| Formula | Space group | Theory | Modulus of rigidity [GPa] | Young modulus [GPa] | Poisson's coefficient ν | Crystallographic density D_x [g/cm^3] | Bulk modulus [GPa] | Universal anisotropy |
|---|---|---|---|---|---|---|---|---|
| Y₄RuPd₂ | R3̄m | r2SCAN meta-GGA | 34.2 | 89.6 | 0.31 | 6.77 | 78.5 | 1.1 |